DFT results

r²SCAN run on AlAs (space group F-43m), under a constant hydrostatic pressure of 8 GPa, in shear on (111) along [11-2], other stresses relaxed, stress and strain counted from the hydrostatic state finished: distance between the Al-As neighbours that the load stretches most (at 38.5% shear strain) = 2.436 Å, distance between the Al-As neighbours that the load stretches most (at 42% shear strain) = 2.442 Å